Calculated properties

Crystal	Space group	Case	Theory	Result
rhombohedral AgCuBr2	R3m, No. 160	-1% uniaxial strain along [0001]	PET-OMat-S (machine-learned potential)	E_strain 0.274 meV per atom; uniaxial tensile stress (negative in compression) -0.335 GPa
monoclinic Li4SiGeO6	Cm, No. 8	+2.4% uniaxial strain along [001], other dimensions held	rigid-ion Morse (force field)	E_strain 2.427 meV per atom; uniaxial tensile stress (negative in compression) 2.997 GPa
vacancy-ordered double perovskite potassium hexachlorotitanate(IV)	Fm-3m, No. 225	-0.8% uniaxial strain along [110]	PBEsol	E_strain 0.166 meV per atom; uniaxial tensile stress (negative in compression) -0.182 GPa
tetragonal Pd4Sr2As2SbP	P4mm, No. 99	+1.6% biaxial strain in the (100) plane	PET-MAD-S 1.6 (machine-learned potential)	E_strain 4.796 meV per atom; avg. in-plane stress (+ = tension) 2.293 GPa